First-principles data

According to RPA@PBEsol, Fe2CoSi in I4/mmm (remark: doubtful: it includes the strain energy of another functional's geometry) has a formation energy referenced to the Fm-3m phases of Fe3Si and Co3Si of 57.79 meV/atom.